Simulation summary

hexagonal Hf₂ZrO₃ in P6̄2m | DFT-r2SCAN | formation enthalpy: -2.84 eV per atom
cubic Ti₄Ni₂O in Fd3̄m | DFT-r2SCAN | formation enthalpy: -1.15 eV per atom
cubic Ti₃WC in Pm3̄m | DFT-r2SCAN | formation enthalpy: -0.25 eV per atom
hexagonal LuYO₃ in P6₃/mmc | DFT-r2SCAN | formation enthalpy: -3.79 eV per atom